Measurements on LaGaO3 (orthorhombic perovskite, Pnma) find a band gap of 4.4 eV. Calculations on LaGaO3 in I4/mcm with r2SCAN yield a calculated bandgap energy of 3.98 eV.